According to r²SCAN+rVV10, Cu3RbS2 (C2/m) has a formation enthalpy of -0.6 eV per atom.
According to r2SCAN meta-GGA, TiP2Se2S4 (Fdd2) has a formation enthalpy of -0.6 eV per atom.
At the r2SCAN meta-GGA level, Fe2N (P-1) shows a formation enthalpy of 0.0 eV per atom. Experiment gives Fe2N (orthorhombic, Pbcn) a formation enthalpy of -3.8 kJ/mol (298 K).
According to DFT (PBE), ZrGa2 (Fd-3m) has a formation enthalpy of -0.5 eV per atom.
At the r2SCAN meta-GGA level, GaMn3N (Pm-3m) shows a formation enthalpy of -0.4 eV per atom.
According to r²SCAN+rVV10, BeThLaSi3 (Fmmm) has a formation enthalpy of -0.7 eV per atom.
At the r2SCAN meta-GGA level, Pb(HCO2)2 (Fmm2) shows a formation enthalpy of -1.0 eV per atom.
According to DFT (PBEsol), AlPtGe (Pnma) has a formation enthalpy of -0.6 eV per atom.
At the r2SCAN meta-GGA level, TiBa3O5 (Amm2) shows a formation enthalpy of -3.2 eV per atom.
According to r²SCAN+rVV10, PbZr2C MAX phase has a formation enthalpy of -0.8 eV per atom.
According to r2SCAN meta-GGA, Al2BaSi2 (Cmcm) has a formation enthalpy of -0.3 eV per atom.
At the r2SCAN meta-GGA level, Ga2Be2Te5 (C2) shows a formation enthalpy of -0.4 eV per atom.
At the r2SCAN meta-GGA level, Tl2CaO2 (R-3m) shows a formation enthalpy of -1.7 eV per atom.
According to r2SCAN meta-GGA, MgScH4 (P4/mmm) has a formation enthalpy of -0.5 eV per atom.
At the DFT (PBEsol) level, BaNH (I4mm) shows a formation enthalpy of -0.7 eV per atom. In the lab, BaNH (Fm-3m) shows a formation enthalpy of -53.8 kcal/mol (298 K).
According to r²SCAN+rVV10, ZnCaAsF (P4/nmm) has a formation enthalpy of -2.1 eV per atom.
At the rev-vdW-DF2 level, CsSb4O6I (P6/mmm) shows a formation enthalpy of -1.4 eV per atom.
At the r²SCAN+rVV10 level, VLaGe3 (P63/mmc) shows a formation enthalpy of -0.7 eV per atom.
According to r²SCAN+rVV10, Cu2CsS2 (I4/mmm) has a formation enthalpy of -0.7 eV per atom.
According to r²SCAN+rVV10, Sb2SiS3F4 (C2) has a formation enthalpy of -1.8 eV per atom.
According to r²SCAN+rVV10, Hg3Sb2O2F8 (P-1) has a formation enthalpy of -1.9 eV per atom.
According to r2SCAN meta-GGA, nickeline (NiAs) (P63/mmc) has a formation enthalpy of -0.3 eV per atom. When NiAs (P63/mmc) is measured, the formation enthalpy is -73.3 kJ/mol (298.15 K).
At the r²SCAN+rVV10 level, YBr3Cl6 (R-3) shows a formation enthalpy of -1.1 eV per atom.
According to r²SCAN+rVV10, KSb5S8 (Pc) has a formation enthalpy of -0.5 eV per atom.